crystal, symmetry, case, method, remark, result
Ga-Zn-O in the amorphous phase (Ga:Zn at. ratio 1:1), -, "O atom (bonded to 2 Ga and 1 Zn at 1.87 to 1.96 Å), pristine structure from quench run 2", HSE06 on r2SCAN geometries, such values missed their lab check; a learned potential made the glass, quadrupole coupling C_Q of ¹⁷O 4.99 MHz
the gas-phase reaction Cr(CO)5(PH3) → Cr(CO)4(PH3) + CO, -, -, a collision-limit estimate on ωB97M-V//PBE0-D3(BJ), not checked against measurements, log10 of an upper bound on the high-pressure rate constant in s⁻¹ (200 °C) 1.0; log10 of an upper bound on the high-pressure rate constant in s⁻¹ (300 °C) 4.1; log10 of an upper bound on the high-pressure rate constant in s⁻¹ (400 °C) 6.3
CH3NCH2* dissociation into CH3N* and CH2* on the Ni/Si-terminated NiSi(111) surface, -, -, rev-vdW-DF2, not checked against measurements, reaction energy (each species adsorbed separately) -0.25 eV
amorphous InGaZnO4 generated with a cooling rate of 270 K/ps, -, "O atom (bonded to 1 In, 1 Ga and 2 Zn at 1.88 to 2.29 Å), pristine structure from quench run 2", r2SCAN, such values missed their lab check; a learned potential made the glass, quadrupole coupling C_Q of ¹⁷O 3.88 MHz; field-gradient asymmetry η 0.28
a single S adatom on Mo(110), -, -, r2SCAN+rVV10, this method missed its lab check on barriers, hopping diffusion barrier in the easiest direction 0.716 eV
SiI2CH3(ads) → SiICH3(ads) + I(ads) on Si-terminated C54-phase TiSi2(111), -, -, harmonic transition-state theory on rev-vdW-DF2, this method missed its lab check on barriers, "log10 of the forward rate constant in s⁻¹ (200 °C) 11.8; log10 of the forward rate constant in s⁻¹ (300 °C) 12.0; log10 of the forward rate constant in s⁻¹ (400 °C) 12.1; log10 of the backward rate constant in s⁻¹ (300 °C, per site at unit coverages) 10.1"
gas-phase reaction ZnH(hmds) → Zn + SiMe3(NHSiMe3), -, hmds: bis(trimethylsilyl)amido, PBE0-D3(BJ), not checked against measurements, reaction enthalpy at 298 K 28.8 kJ/mol; reaction entropy at 298 K and 1 bar 125 J/(mol K)
individual ruthenium atom adsorbed on the (110) surface of tungsten under an equibiaxial compressive strain of 1.5%, -, -, r2SCAN+rVV10, -, distance to the nearest W atom (at its lowest site) 2.40 Å; height above the clean surface's outermost atom (at its lowest site) 1.82 Å; Bader charge (at its lowest site) -0.62 e; magnitude of its Hirshfeld spin moment (at its lowest site) 0.00 μB
AsFBr⁻ + Br dissociation channel of isolated AsFBr2⁻, -, -, ωB97M-V//ωB97X-D3(BJ), not checked against measurements; a ground state's spin is unsure, dissociation energy at 0 K 2.88 eV
rutile SnO2, P42/mnm, "Li on Sn's site, charge -3, no free-carrier scattering, 1e20 defects/cm³", PBEsol (partly with r2SCAN force constants) + T-matrix and Boltzmann transport, the same calculation in r2SCAN missed its lab check on dopants that give free carriers, mean phonon-defect scattering rate from the mass change alone (1.5 THz) 0.71 ns⁻¹; mean phonon-defect scattering rate from the mass change alone (2 THz) 2.3 ns⁻¹; mean phonon-defect scattering rate from the mass change alone (3 THz) 13 ns⁻¹; mean phonon-defect scattering rate from the mass change alone (4 THz) 38 ns⁻¹; mean phonon-defect scattering rate from the mass change alone (6 THz) 54 ns⁻¹; mean phonon-defect scattering rate from the mass change alone (8 THz) 58 ns⁻¹
bare rutile GeO2(110), -, surface O atom (bonded to 3 Ge; 2.4 Å below the surface's top heavy atom; one of 6 alike), r2SCAN+rVV10, -, shortest bond length O-Ge 1.84 Å; longest bond length O-Ge 1.99 Å
CH2C(O)CHC(C)O(ads) → CH2C(O)CHCO(ads) + C(ads) on Co(0001), -, -, harmonic transition-state theory on optB88-vdW//rev-vdW-DF2, the same calculation in rev-vdW-DF2 missed its lab check on barriers, "log10 of the forward rate constant in s⁻¹ (200 °C) 4.1; log10 of the forward rate constant in s⁻¹ (300 °C) 5.8; log10 of the forward rate constant in s⁻¹ (400 °C) 7.0; log10 of the backward rate constant in s⁻¹ (300 °C, per site at unit coverages) 6.9"